Simulation summary

[DFT-LDA] a 4-layer stack of MoSe2 in AbA CaC AbA BaB stacking, sites lettered from the bottom, anions in capitals (remark: not checked against measurements): valence band maximum relative to the vacuum above = -5.219 eV, conduction band minimum relative to the vacuum above = -4.365 eV
[r2SCAN+rVV10] clean 2×1-reconstructed Si(001) surface, band of the symmetric Si-H stretch of SiH3 bonded to Ge (one mode per cell) at the reacting site after the step SiH4(g) → SiH3* + H* (at neighbouring atoms of two dimers in one row (bare Ge and bare Ge)), cell area 2.4 nm² (remark: the product may have lower forms): harmonic wavenumber = 2207 cm-1, anharmonic wavenumber (Morse estimate) = 2130 cm-1, harmonic wavenumber with D in place of H = 1569 cm-1
[LAK on r2SCAN geometries] amorphous In-Ga-Zn-O (In:Ga:Zn = 1:3:2), In atom (bonded to 5 O at 2.04 to 2.61 Å), non-defective cell, melt-quench realization 1 (remark: such values missed their lab check, which had only other elements; a learned potential made the glass): quadrupole coupling C_Q of ¹¹⁵In = 261 MHz
[ωB97M-V/C-PCM//B3LYP-D4] aqueous cleavage of the Si-N bond of Si(SiH3)(NH2)2-NHSiH3 (a cluster model of silicon-rich nitride) by HF, 3 additional explicit H₂O, etchant at 1 mol L⁻¹, associative reaction path (remark: this method missed its lab check): Gibbs energy of the reactant complex relative to the separated reactants (25 °C) = 12.8 kJ/mol, Gibbs energy of the first intermediate relative to the separated reactants (adduct, 25 °C) = -38.1 kJ/mol, Gibbs energy of the second intermediate relative to the separated reactants (adduct, 25 °C) = 8.0 kJ/mol, Gibbs energy of the third transition state relative to the separated reactants (Si-O forms, 25 °C) = 32.1 kJ/mol, Gibbs energy of the third intermediate relative to the separated reactants (adduct, 25 °C) = -40.1 kJ/mol, Gibbs energy of the fourth intermediate relative to the separated reactants (adduct, 25 °C) = -3.0 kJ/mol
[PBEsol ΔSCF on r2SCAN geometries] amorphous ZrO2 film between (111)-oriented platinum electrodes, Zr atom (bonded to 6 O at 2.06 to 2.14 Å; 5.0 Å into the amorphous ZrO2 from the electrode's outer plane) in a stack (remark: atoms' shifts narrowly missed their lab check; one small model of the interface; the shift's zero is unsure by a few tenths of an eV): core-level Zr 3d binding-energy shift (relative to the mean line 3 to 5.5 Å from the metal in the amorphous ZrO2) = -0.22 eV, initial-state part of the Zr 3d shift (relative to the mean line 3 to 5.5 Å from the metal in the amorphous ZrO2) = -0.27 eV, final-state (screening) part of the Zr 3d shift (relative to the mean line 3 to 5.5 Å from the metal in the amorphous ZrO2) = 0.05 eV
[scalar-relativistic r2SCAN] free pair of neutral neon and calcium atoms, lowest unrestricted SCF solution located: expectation value of S² (0.125 Å apart) = 0.00, expectation value of S² (0.15 Å apart) = 0.00, expectation value of S² (0.2 Å apart) = 0.00, expectation value of S² (0.25 Å apart) = 0.00, expectation value of S² (0.3 Å apart) = 0.00, expectation value of S² (0.35 Å apart) = 0.00
[ωB97M-V//ωB97X-D3(BJ)] gas-phase ion-pair formation e⁻ + PtMe3(OH) → PtMe3⁺ + OH⁻ + e⁻ (remark: not checked against measurements): thermochemical threshold energy at 0 K = 7.94 eV
[rev-vdW-DF2] O in-diffusion saddle point at the (10-10)-oriented Ru surface, oxygen coverage 1.4 nm⁻², connecting the most favorable sites on the surface and at most 2.15 Å beneath it: largest displacement of a host atom = 0.52 Å, strain energy of the host lattice = 2.24 eV
[HSE06 on r2SCAN geometries] amorphous In-Ga-Zn-O (In:Ga:Zn = 5:1:3), O atom (bonded to 2 In and 2 Zn at 1.91 to 2.50 Å), non-defective cell, melt-quench realization 4 (remark: such values missed their lab check; a learned potential made the glass): quadrupole coupling C_Q of ¹⁷O = -2.67 MHz
[r2SCAN + T-matrix and Boltzmann transport] C in No. 227, nitrogen at an interstitial site, 1E20 defects/cc, defect charge +1, free-carrier scattering off (remark: this method missed its lab check on dopants that give free carriers): reduction of the lattice thermal conductivity at 300 K = 80 %, added thermal resistivity at 300 K = 1.7 m K/kW
[HSE06-D3//r2SCAN+rVV10] MoCl5 on bare C-type (bixbyite) Y2O3(111), coverage 0.52 per nm², reacted: split into MoCl4 (on O and Y) and Cl (on Y), 1 Mo-Cl bond opened (remark: not checked against measurements; other products may be lower): reactive adsorption energy from the gas (negative if exothermic) = -4.96 eV
[RPBE on rescaled rev-vdW-DF2 geometries] As substituting for one Al atom at a depth of 2.1 Å in Al/Ni-terminated NiAl(110) (remark: the same calculation in rev-vdW-DF2 missed its lab check on pure metals): substitution energy (As taken from gaseous AsH3 minus 3/2 H2, Al returned to solid Al) = 1.10 eV, segregation energy (from the like site 4.2 Å deep, negative if this site is favored) = -0.24 eV
[harmonic transition-state theory on RPBE//rev-vdW-DF2] SiH2Br* → SiH2* + Br* on Mo(321): log10 of the forward rate constant in s⁻¹ (200 °C) = 9.8, log10 of the forward rate constant in s⁻¹ (300 °C) = 10.3, log10 of the forward rate constant in s⁻¹ (400 °C) = 10.6, log10 of the backward rate constant in s⁻¹ (300 °C, per site at unit coverages) = -2.7
[ωB97M-V/SMD//B3LYP-D4] Si–Br bond scission by HF2⁻(aq) in the SiH2(SiH3)–Br cluster representing a halogen-etched Si surface, 3 additional explicit H₂O, etchant at 1 mol L⁻¹, associative reaction path (remark: this method missed its lab check; rough, as its top isn't a saddle): Gibbs energy barrier at 25 °C (largest rise from the reactants or any minimum reached first) = 31.4 kJ/mol, log10 of the Eyring rate per bond in s⁻¹ (25 °C, 1 mol/L of etchant) = 7.3
[RPBE + transition-state theory with r2SCAN vibrations] V_Si on Si-terminated C40-NbSi2(10-10), lowest-energy displacement pattern found for the top atoms in the termination's own unit cell (remark: the same calculation in r2SCAN missed its lab check on pure metals' adatoms): log10 of the defect's own diffusion coefficient in cm²/s at 300 °C (across [010]) = -19.7, log10 of the surface mass-transport diffusivity δD in cm³/s at 100 °C (across [010], stoichiometric crystal) = -42.4, log10 of the surface mass-transport diffusivity δD in cm³/s at 300 °C (across [010], stoichiometric crystal) = -30.7, log10 of the surface mass-transport diffusivity δD in cm³/s at 400 °C (across [010], stoichiometric crystal) = -27.4
[CCSD(T)//ωB97X-D3(BJ)] the gas-phase ion-pair formation e⁻ + BMe2(OiPr) → BMe2⁺ + OiPr⁻ + e⁻ (remark: not checked against measurements): thermochemical threshold energy at 0 K = 10.22 eV
[r²SCAN] 3R-Nb2CS2, DFT-r2SCAN optimised crystal structure (remark: without dispersion, so weakly bound layers or chains may lie too far apart): ballistic conductance per area (across the (0001) plane) = 0.123 ×10¹⁵ S/m², ballistic conductance per area (across the (10-10) plane) = 0.481 ×10¹⁵ S/m², ballistic conductance per area (across the (11-20) plane) = 0.487 ×10¹⁵ S/m², ballistic conductance per area (across the (10-11) plane) = 0.480 ×10¹⁵ S/m²
[DD-PBE0 on HSE06 geometries] α-quartz SiO2 in P3221, Ge on Si's site next to Ge on Si's site, charge -1, spin 1/2, about C1 symmetry, nucleus: Ge with 4 O at 1.72 to 1.75 Å, part of the defect, 2.87 Å from the atom with the most spin (remark: this charge is never the stable one; the isotropic part lacks core polarization): isotropic ⁷³Ge hyperfine coupling a = 8.84 MHz, axial ⁷³Ge hyperfine coupling b (A∥ = a + 2b) = 0.48 MHz
[transition-state theory on HSE06-D3(BJ)//r2SCAN+rVV10] amorphous Si3N4 with 4.3 NH2 and 4.3 NH per nm², reaction [C5H7O2]* + RuCpEt(CO)2 → [C5H7O2]Ru(C5H5)Et(CO)* + CO (RuCpEt(CO)2 = dicarbonyl(cyclopentadienyl)(ethyl)ruthenium) at a full inhibitor layer of acetylacetone (enol) (bound by Hacac + NH2* → C5H7O2* + NH3; 3.4 per nm²), less one molecule per cell,, 1.16 nm² cell, gas at 10 Pa (remark: not checked against measurements; an unconfirmed saddle; its edge-sharing tetrahedra may be unusually reactive; one patch of a glass that a learned potential made; the separated products may be too high; the slab has a lower form; with estimated vibrations): log10 of the net rate per site in s⁻¹, ignoring competing reactions (150 °C) = -22.6, log10 of the net rate per site in s⁻¹, ignoring competing reactions (250 °C) = -18.8, log10 of the net rate per site in s⁻¹, ignoring competing reactions (350 °C) = -16.2
[GGA-PBEsol] Pca2₁ ZrO2 with 6.25% Gd on cation sites, compensated by vacancies on 1.56% of O sites, fully relaxed (zero stress), one Zr30Gd2O63 SQS realization, single ferroelectric domain, Voigt axes 1 ∥ long lattice vector and 3 ∥ P counted from fluorite (remark: not checked against measurements): elastic constant C11 = 344 GPa, elastic constant C22 = 366 GPa, elastic constant C33 = 368 GPa, elastic constant C23 = 131 GPa, elastic constant C13 = 117 GPa, elastic constant C12 = 145 GPa
[r²SCAN] Pca2₁ Hf0.5Zr0.5O2 with 6.25% La on cation sites, compensated by vacancies on 1.56% of O sites, ε_biax = -1%, (001) film, one Hf15Zr15La2O63 SQS, monodomain, axes: 1 long, 3 along P (P = 0 in fluorite) (remark: not checked against measurements): elastic constant C11 = 376 GPa, elastic constant C22 = 367 GPa, elastic constant C33 = 383 GPa, elastic constant C23 = 132 GPa, elastic constant C13 = 119 GPa, elastic constant C12 = 153 GPa
[PBEsol on rescaled r2SCAN geometries] Au in Fm-3m, free-standing 0.73 nm diameter [110] nanowire, 7 atoms per repeat (remark: this method missed its lab check on elements' work functions): work function = 5.13 eV
[HSE] interstitial titanium within the layer of free-standing single-layer 1T-PtSe2 (remark: such values missed their lab check): transition level above valence band (0/-1) = 1.81 eV, transition level below conduction band (0/-1) = 0.17 eV, transition level relative to the vacuum level (0/-1) = -4.32 eV
[DD-PBE0] substitutional nitrogen impurity (N_O) in amorphous In2O3, on a fourfold-coordinated O site with In neighbors at 2.15, 2.17, 2.20 and 2.33 Å in the defect-free host (remark: a learned potential made the glass; not checked against measurements, and a related check on crystals missed; a single hole may be bound too weakly; one site in one model): effective correlation energy U = 0.12 eV
[RPBE ΔSCF on r2SCAN+rVV10 geometries] adsorbate-free Rh (111) facet, surface Rh atom (bonded to 9 Rh, and to Cl of the adsorbate; 0.1 Å above the adsorbate-free surface's top heavy atom) beside intact adsorbed HCl, coverage 1.01 × 10¹⁴ cm⁻² (remark: at best metastable, as a reacted form is lower): core-level Rh 3d5/2 binding energy (from the Fermi level, calibrated to one measured line) = 306.89 eV, core-level Rh 3d5/2 binding-energy shift (relative to the substrate's own line) = -0.33 eV
[PBE0-D3(BJ)//ωB97X-D3(BJ)] the gas-phase dissociation MoCl3(OiPr) → MoCl2(OiPr) + Cl (remark: not checked against measurements): bond dissociation energy at 0 K = 3.43 eV
[GGA-PBEsol] Al diffusion in bulk Cu (remark: the same calculation in r2SCAN missed its lab check): activation energy including any defect formation = 1.98 eV
[RPBE//rev-vdW-DF2] the reaction SiHI* → SiI* + H* on Si-terminated TiSi(210) (axes b < c < a) (remark: not checked against measurements): reaction energy (each species adsorbed separately) = 0.29 eV
[r²SCAN] amorphous In-Ga-Zn oxide (In:Ga:Zn = 10:1:1), In atom (neighbours O at 2.02, 2.09, 2.10 and 2.11 Å; nearest metal Zn at 3.36 Å; 2.11 Å from the defect) at an O vacancy (charge +2; the missing O was bonded to 3 In; nearest metals In at 2.1 Å, In at 2.3 Å, In at 2.5 Å, In at 2.9 Å and In at 3.4 Å) (remark: such values missed their lab check, which had only other elements; a learned potential made the glass): quadrupole coupling C_Q of ¹¹⁵In = 549 MHz, field-gradient asymmetry η = 0.39
[a collision-limit estimate on ωB97M(2)//PBE0-D3(BJ)] the gas-phase reaction [MoH4]2 → 2 MoH4 (remark: not checked against measurements; far from the other functionals): log10 of an upper bound on the high-pressure rate constant in s⁻¹ (200 °C) = -13.3, log10 of an upper bound on the high-pressure rate constant in s⁻¹ (300 °C) = -8.2, log10 of an upper bound on the high-pressure rate constant in s⁻¹ (400 °C) = -4.6
[GGA-PBEsol] hydroxylated (001) face of monoclinic-phase HfO2 with bridge-bonded OH at an areal density of 7.6 nm⁻², band of the O-H stretch of weakly hydrogen-bonded OH bonded to two Hf (2 modes per cell) at the reacting site after the step O-H* + HfCl4 → O-HfCl3* + HCl, cell area 1.1 nm² (remark: the product may have lower forms): mean length of the stretching bonds = 0.977 Å
[GGA-PBEsol] NiSi2, B step (close-packed, with a triangular microfacet) on the (111) surface, fluorite structure, unreconstructed, terrace ending in a whole Si-Ni-Si layer, one layer high, from the vicinal (331) surface with terraces 7.7 Å wide, third lowest-energy edge termination in PBEsol at midway chemical potentials, whose least coordinated atom is Si with 4 neighbours, with 1 more Si atom per period than the crystal and its terraces would have, for the Ni atom with 6 neighbours within 2.80 Å: outward displacement from the bulk site (normal to the vicinal surface) = -0.08 Å, mean change in its bond lengths from the bulk = -1.0 %, centre of its occupied d states (relative to the Fermi level) = -2.76 eV